rhombohedral B6Nb2W (space group R-3m)
functional: AM05
density of states within about 0.2 eV of the Fermi energy: 0.405 states/eV per atom

cubic Mg4RbSr (space group F-43m)
functional: r2SCAN
formation enthalpy: 0.1 eV/atom

cubic FeLaO6Sr2 (space group Fm-3m)
functional: r2SCAN
remark: not the ground state
effective mass of electrons: 1.13 m_0

orthorhombic F5KNaORbTi (space group Imm2)
functional: SevenNet-l3i5 (machine-learned potential)
cell volume per atom: 16 Å^3/atom

MgScHf (space group P3m1)
functional: PET-MAD-S 1.6 (machine-learned potential)
G_Hill: 23.85 GPa
E_VRH: 62.57 GPa
second-order elastic constant C11: 108.6 GPa
second-order elastic constant C12: 38.52 GPa
second-order elastic constant C13: 22.40 GPa
second-order elastic constant C33: 115.5 GPa

trigonal O6Ru2Sr (space group P-31m), -4.5% (0001) biaxial strain
functional: PET-MAD-S 1.6+D3(BJ) (machine-learned potential)
cell volume per atom: 13 Å^3/atom

Ca2Ta2O7 (space group Fd-3m), -3% uniaxial strain along [111]
functional: r2SCAN
remark: without LO-TO splitting
maximum zone-center phonon frequency (no LO-TO splitting): 956 cm-1

Ag2PtF6 (space group R-3), +1.5% shear strain between [1-100] and [0001]
functional: r2SCAN
lowest zone-center optical phonon frequency (negative if imaginary): 46.12 cm-1
average ε_∞: 3.050
static refractive index n(0) averaged over directions: 1.746